Mn<sub>2</sub>Co<sub>3</sub>RuSn<sub>2</sub> in Fmmm, orthorhombic
functional: PBEsol+DMFT
maximum dynamically screened moment of a d shell in the paramagnetic state: 3.654 μB
maximum equal-time d-shell moment: 3.791 μB

WReTe4 in R3m
functional: TM
DOS near E<sub>F</sub> (about ±0.2 eV): 0.512 states/eV per atom